- Zr4O5N2 (space group P1): r2SCAN elastic constant C44 107 GPa, elastic constant C55 128 GPa, elastic constant C66 135 GPa, elastic constant C14 -1.0 GPa, elastic constant C15 -0.4 GPa, elastic constant C16 -0.1 GPa
- BaPtIn (space group C2/m): r2SCAN elastic constant C11 45.9 GPa, elastic constant C12 35.2 GPa, elastic constant C13 16.4 GPa, elastic constant C22 72.5 GPa, elastic constant C23 25.7 GPa, elastic constant C33 64.9 GPa
- C22H34Cu2I2O4S4 (space group C2/m): r2SCAN+rVV10 elastic constant C46 1.0 GPa
- TaW2Si6 (space group C222): r2SCAN elastic constant C44 159 GPa, elastic constant C55 165 GPa, elastic constant C66 173 GPa
- Cu2CrSe4 (space group P-42m): r2SCAN+rVV10 elastic constant C11 91.8 GPa, elastic constant C12 17.7 GPa, elastic constant C13 10.6 GPa, elastic constant C33 35.0 GPa, elastic constant C44 8.1 GPa, elastic constant C66 17.4 GPa
- Cs2Pb3Br8 (space group C2/m): r2SCAN+rVV10 (remark: elastically unstable) elastic constant C44 2.9 GPa, elastic constant C55 6.0 GPa, elastic constant C66 -0.5 GPa, elastic constant C15 -0.6 GPa, elastic constant C25 0.9 GPa, elastic constant C35 3.6 GPa
- Co7Ni2 (space group P-31m): r2SCAN elastic constant C11 388 GPa, elastic constant C12 155 GPa, elastic constant C13 112 GPa, elastic constant C33 420 GPa, elastic constant C44 85.2 GPa, elastic constant C15 45.7 GPa
- VIrSi (space group Pnma): r2SCAN elastic constant C44 131 GPa, elastic constant C55 128 GPa, elastic constant C66 140 GPa
- Ni2Ga2Al (space group P-3m1): r2SCAN elastic constant C11 250 GPa, elastic constant C12 90.0 GPa, elastic constant C13 74.0 GPa, elastic constant C33 332 GPa, elastic constant C44 72.1 GPa, elastic constant C14 -3.3 GPa
- Tl3NbSe4 (space group I-43m): r2SCAN+rVV10 elastic constant C11 51.1 GPa, elastic constant C12 13.4 GPa, elastic constant C44 3.6 GPa
- GaS2 (space group P-1): r2SCAN+rVV10 elastic constant C24 -1.7 GPa, elastic constant C25 -0.5 GPa, elastic constant C26 2.9 GPa, elastic constant C34 -11.7 GPa, elastic constant C35 13.4 GPa, elastic constant C36 -5.5 GPa
- In3O3(PO4) (space group R3m): r2SCAN elastic constant C11 128 GPa, elastic constant C12 96.2 GPa, elastic constant C13 125 GPa, elastic constant C33 228 GPa, elastic constant C44 43.7 GPa, elastic constant C14 -4.4 GPa
- La7Mg (space group Fm-3m): r2SCAN elastic constant C11 37.5 GPa, elastic constant C12 20.3 GPa, elastic constant C44 27.8 GPa
- Ag2CdGeTe2Se2 (space group C2): r2SCAN+rVV10 elastic constant C11 52.4 GPa, elastic constant C12 35.3 GPa, elastic constant C13 32.4 GPa, elastic constant C22 54.9 GPa, elastic constant C23 41.8 GPa, elastic constant C33 67.1 GPa
- NdTaO4 (space group P21/c): r2SCAN elastic constant C46 -2.0 GPa
- La2Au5Al8Si2 (space group Cmmm): r2SCAN elastic constant C11 170 GPa, elastic constant C12 86.4 GPa, elastic constant C13 68.1 GPa, elastic constant C22 171 GPa, elastic constant C23 80.6 GPa, elastic constant C33 172 GPa
- BiRhO3 (space group R3c): r2SCAN elastic constant C11 274 GPa, elastic constant C12 168 GPa, elastic constant C13 104 GPa, elastic constant C33 142 GPa, elastic constant C44 87.5 GPa, elastic constant C14 -30.4 GPa
- Ta6FeGa (space group Pm-3): r2SCAN elastic constant C11 379 GPa, elastic constant C12 98.1 GPa, elastic constant C44 73.9 GPa
- La3CuAu3 (space group Imm2): r2SCAN elastic constant C44 11.4 GPa, elastic constant C55 6.8 GPa, elastic constant C66 23.4 GPa
- Y3Ni7P4 (space group C2/m): r2SCAN elastic constant C46 -10.9 GPa
- Ca2Ge2Bi (space group P4/mbm): r2SCAN+rVV10 elastic constant C11 97.0 GPa, elastic constant C12 47.4 GPa, elastic constant C13 20.9 GPa, elastic constant C33 103 GPa, elastic constant C44 25.6 GPa, elastic constant C66 30.3 GPa
- Ca2FeTaO6 (space group P21/m): r2SCAN+U elastic constant C46 0.3 GPa
- BaNi4Sn12 (space group Im-3): r2SCAN elastic constant C11 138 GPa, elastic constant C12 40.3 GPa, elastic constant C44 16.3 GPa
- ScZrNi2Al4 (space group Amm2): r2SCAN elastic constant C11 195 GPa, elastic constant C12 110 GPa, elastic constant C13 69.5 GPa, elastic constant C22 236 GPa, elastic constant C23 58.2 GPa, elastic constant C33 235 GPa
- Bi(HSeO3)(SeO3) (space group Cc): r2SCAN+rVV10 elastic constant C11 89.5 GPa, elastic constant C12 7.7 GPa, elastic constant C13 26.5 GPa, elastic constant C22 44.7 GPa, elastic constant C23 6.3 GPa, elastic constant C33 49.3 GPa
- Ca2AgGa3 (space group Cm): r2SCAN elastic constant C46 10.5 GPa
- Y2ZnInAl (space group P21/m): r2SCAN elastic constant C46 3.7 GPa
- Ti3FePd12 (space group P4/mmm): r2SCAN elastic constant C11 280 GPa, elastic constant C12 151 GPa, elastic constant C13 151 GPa, elastic constant C33 278 GPa, elastic constant C44 115 GPa, elastic constant C66 117 GPa
- Ba3SrBi2O9 (space group P-3m1): r2SCAN elastic constant C11 176 GPa, elastic constant C12 65.3 GPa, elastic constant C13 70.6 GPa, elastic constant C33 134 GPa, elastic constant C44 55.9 GPa, elastic constant C14 -16.2 GPa
- C13H12N2O3 (space group P-1): r2SCAN+rVV10 elastic constant C45 -1.4 GPa, elastic constant C46 -2.6 GPa, elastic constant C56 -1.6 GPa
- Ca2AgBiSe4 (space group P2/m): r2SCAN+rVV10 elastic constant C44 32.2 GPa, elastic constant C55 31.7 GPa, elastic constant C66 29.2 GPa, elastic constant C15 -9.7 GPa, elastic constant C25 8.2 GPa, elastic constant C35 -1.2 GPa
- ZrGa2Al3 (space group C2/c): r2SCAN (remark: elastically unstable) elastic constant C46 8.1 GPa